The neutral point defect Sb$_{\mathrm{P}}$ (site 4 of 4) in In$_4$AlP$_4$Sb [Imm2, no. 44] (cell size N$_{atoms}$ = 30) was studied in r2SCAN, where its avg. 1NN radial relaxation around the defect (+ outward, − inward) equals 0.189 Å and its displacement d$_{max}$ of the most displaced host atom equals 0.198 Å.
Within PBEsol, the neutral point defect V$_{\mathrm{Al}}$ in MoPd$_6$Al [P4/mmm, no. 123] (cell size N$_{atoms}$ = 32) is found to have an avg. 1NN radial relaxation around the defect (+ outward, − inward) of 0.010 Å and a displacement d$_{max}$ of the most displaced host atom of 0.056 Å.
The neutral point defect V$_{\mathrm{O}}$ in Cu$_6$NbO$_8$ [Fm$\bar{3}$m, no. 225] (cell size N$_{atoms}$ = 30) was studied in r2SCAN, where its avg. 1NN radial relaxation around the defect (+ outward, − inward) equals -0.131 Å and its displacement d$_{max}$ of the most displaced host atom equals 0.405 Å.
The neutral point defect P$_{\mathrm{Li}}$ in lithium cobalt phosphate [C2/c, no. 15] (cell size N$_{atoms}$ = 42) was studied in r2SCAN, where its avg. 1NN radial relaxation around the defect (+ outward, − inward) equals 0.143 Å and its displacement d$_{max}$ of the most displaced host atom equals 0.256 Å.
The neutral point defect V$_{\mathrm{Pt}}$ (next to 2 Pt and 8 Ti) in Ti$_3$Pt$_5$ [P4/mmm, no. 123] (cell size N$_{atoms}$ = 32) was studied in r2SCAN, where its avg. 1NN radial relaxation around the defect (+ outward, − inward) equals -0.047 Å and its displacement d$_{max}$ of the most displaced host atom equals 0.060 Å.
A neutral Se vacancy (next to 6 Pb) in MgPb5S2Se4 [P-1] (36-atom cell) was studied in PBEsol, where its avg. 1NN radial relaxation around the defect (+ outward, − inward) equals -0.101 Å and its displacement d$_{max}$ of the most displaced host atom equals 0.245 Å.
Within r2SCAN, the neutral point defect V$_{\mathrm{Si}}$ (site 1 of 3) in Ca$_2$CoPt$_3$Si$_4$ [P$\bar{4}$m2, no. 115] (cell size N$_{atoms}$ = 30) is found to have an avg. 1NN radial relaxation around the defect (+ outward, − inward) of 0.007 Å and a displacement d$_{max}$ of the most displaced host atom of 0.061 Å.
Within r2SCAN, the neutral point defect V$_{\mathrm{Lu}}$ in LuCrO$_4$ [I4$_1$/amd, no. 141] (cell size N$_{atoms}$ = 36) is found to have an avg. 1NN radial relaxation around the defect (+ outward, − inward) of 0.110 Å and a displacement d$_{max}$ of the most displaced host atom of 0.177 Å.
Within r2SCAN, a neutral Pt-on-Zn antisite (5-fold site) in Sr2Pt4Zn3Ga [P-4m2] (30-atom cell) is found to have an avg. 1NN radial relaxation around the defect (+ outward, − inward) of 0.029 Å and a displacement d$_{max}$ of the most displaced host atom of 0.336 Å.
Within HSE06, a neutral Si vacancy in K2SiH6 [Fm-3m] (36-atom cell) (remark: doubtful: the result may have an error that comes from the set-up or the analysis) is found to have an avg. 1NN radial relaxation around the defect (+ outward, − inward) of -0.752 Å.
Within r2SCAN, the neutral point defect Al$_{\mathrm{Mg}}$ in Mg$_3$Al$_2$Se$_6$ [R3, no. 146] (cell size N$_{atoms}$ = 33) is found to have an avg. 1NN radial relaxation around the defect (+ outward, − inward) of -0.047 Å and a displacement d$_{max}$ of the most displaced host atom of 0.405 Å.
The neutral point defect Rh$_{\mathrm{Ca}}$ in Ca$_4$RhPd$_3$ [P4/mmm, no. 123] (cell size N$_{atoms}$ = 32) was studied in r2SCAN, where its avg. 1NN radial relaxation around the defect (+ outward, − inward) equals -0.215 Å and its displacement d$_{max}$ of the most displaced host atom equals 0.291 Å.
The neutral point defect v$_{\mathrm{Si}}$ (next to 4 Si, 2 Ta and 2 V) in TiTa$_2$VSi$_8$ [C2, no. 5] (cell size N$_{atoms}$ = 36) was studied in r2SCAN, where its avg. 1NN radial relaxation around the defect (+ outward, − inward) equals -0.010 Å and its displacement d$_{max}$ of the most displaced host atom equals 0.165 Å.
The neutral point defect V$_{\mathrm{Fe}}$ in Ba$_3$RuFe$_2$O$_9$ [P$\bar{3}$m1, no. 164] (cell size N$_{atoms}$ = 30) was studied in r2SCAN, where its avg. 1NN radial relaxation around the defect (+ outward, − inward) equals 0.222 Å and its displacement d$_{max}$ of the most displaced host atom equals 0.268 Å.
Within r2SCAN, the neutral point defect V$_{\mathrm{As}}$ in KCaAs [P4/nmm, no. 129] (cell size N$_{atoms}$ = 24) is found to have an avg. 1NN radial relaxation around the defect (+ outward, − inward) of -0.063 Å and a displacement d$_{max}$ of the most displaced host atom of 0.236 Å.
The neutral point defect V$_{\mathrm{Hf}}$ in Hf$_2$RuAl$_3$ [R$\bar{3}$m, no. 166] (cell size N$_{atoms}$ = 24) was studied in r2SCAN, where its avg. 1NN radial relaxation around the defect (+ outward, − inward) equals 0.028 Å and its displacement d$_{max}$ of the most displaced host atom equals 0.161 Å.